Simulation summary

1. tetragonal (P42/nmc) Hf₀.₇₅Zr₀.₂₅O₂ doped with 3.12 at.% Ti (cation basis), fully relaxed Hf₂₃Zr₈TiO₆₄ supercell, one special quasi-random structure: r2SCAN (remark: the same calculation in r2SCAN+rVV10 missed its lab check) energy relative to the polar Pca21 phase 59.7 meV per formula unit
2. antipolar orthorhombic (Pbca) Hf₀.₅Zr₀.₅O₂ co-doped with 3.12 cat.% Y and 3.12 cat.% P, fully relaxed Hf₁₅Zr₁₅YPO₆₄ supercell, one special quasi-random structure: LDA (remark: not checked against measurements) energy relative to the polar Pca21 phase 1.1 meV per formula unit
3. Pbcn-phase HfO₂ with Y and P substituting 3.12% and 3.12% of the cations, respectively, fully relaxed Hf₃₀YPO₆₄ supercell, one special quasi-random structure: r2SCAN+rVV10 (remark: not checked against measurements) energy relative to the polar Pca21 phase 66.3 meV per formula unit
4. monoclinic (P21/c) Hf0.5Zr0.5O2 with Al on 6.25% of the cation sites and W on 3.12% of the cation sites, stress-free, one quasi-random Zr15Hf14Al2WO64 cell: r2SCAN (remark: not checked against measurements) energy relative to the polar Pca21 phase -47.1 meV per formula unit
5. antipolar orthorhombic (Pbca) ZrO₂ co-doped with 6.25 cat.% Y and 6.25 cat.% V, fully relaxed Zr₂₈Y₂V₂O₆₄ supercell, one special quasi-random structure: r2SCAN (remark: not checked against measurements) energy relative to the polar Pca21 phase 17.4 meV per formula unit
6. tetragonal (P42/nmc) HfO₂ co-doped with 12.5 at.% Y and 6.25 at.% Mo (cation basis), fully relaxed Hf₂₆Y₄Mo₂O₆₄ supercell, one special quasi-random structure: LDA (remark: the same calculation in r2SCAN+rVV10 missed its lab check; the tetragonal cell is distorted, and is tetragonal only on average) energy relative to the polar Pca21 phase -9.0 meV per formula unit
7. Ba-W co-doped m-HfO₂ (P21/c), 6.25 cat% Ba and 6.25 cat% W, fully relaxed Hf₂₈Ba₂W₂O₆₄ supercell, one special quasi-random structure: PBEsol (remark: not checked against measurements) energy relative to the polar Pca21 phase -32.3 meV per formula unit
8. tetragonal (P42/nmc) HfO₂ co-doped with 6.25 at.% Ba and 12.5 at.% Ta (cation basis), fully relaxed Hf₂₆Ta₄Ba₂O₆₄ supercell, one special quasi-random structure: LDA (remark: the same calculation in r2SCAN+rVV10 missed its lab check; the tetragonal cell is distorted, and is tetragonal only on average) energy relative to the polar Pca21 phase 20.7 meV per formula unit
9. antipolar orthorhombic (Pbca) ZrO₂ co-doped with 6.25 cat.% Ba and 12.5 cat.% Ta, fully relaxed Zr₂₆Ta₄Ba₂O₆₄ supercell, one special quasi-random structure: r2SCAN (remark: not checked against measurements) energy relative to the polar Pca21 phase -10.8 meV per formula unit
10. La,Sc-codoped t-ZrO₂ (P42/nmc) with 6.25% La and 6.25% Sc on the cation sublattice and 3.12% of O sites vacant for charge compensation, fully relaxed Zr₂₈La₂Sc₂O₆₂ supercell, one special quasi-random structure: PBEsol (remark: the same calculation in r2SCAN+rVV10 missed its lab check; a more distorted form of the stress-free polar phase is lower; the tetragonal cell is distorted, and is tetragonal only on average) energy relative to the polar Pca21 phase -25.4 meV per formula unit
11. titanium-doped Hf₀.₇₅Zr₀.₂₅O₂, antipolar orthorhombic phase (Pbca), dopant concentration 6.25% of cation sites, fully relaxed Hf₂₃Zr₇Ti₂O₆₄ supercell, one special quasi-random structure: r2SCAN (remark: not checked against measurements) energy relative to the polar Pca21 phase -11.6 meV per formula unit
12. ZrO₂ in the tetragonal P42/nmc structure with Se substituted on 6.25% of the anion sites, Zr₃₂O₆₀Se₄ supercell, zero stress: r2SCAN (remark: the same calculation in r2SCAN+rVV10 missed its lab check; the tetragonal cell is distorted, and is tetragonal only on average) energy relative to the polar Pca21 phase 43.1 meV per formula unit